First-principles data

According to r2SCAN, titanium monoaluminide in P4/mmm (L10 phase, relaxed tension in the [100] direction) (remark: run without spin, though a magnetic state lies lower at the highest stress; past the first instability in r2SCAN) has a shortest Ti–Ti bond length at peak stress among bonds present in the unstrained crystal of 3.09 Å, a longest Ti–Ti bond length at peak stress (bonds as defined in the unstrained crystal) of 3.09 Å, a shortest Al–Al bond length at peak stress among bonds present in the unstrained crystal of 3.09 Å, a longest Al–Al bond length at peak stress (bonds as defined in the unstrained crystal) of 3.09 Å, a shortest Ti–Al bond length at peak stress among bonds present in the unstrained crystal of 2.71 Å and a length of the longest original Ti–Al bond at the stress maximum of 2.95 Å.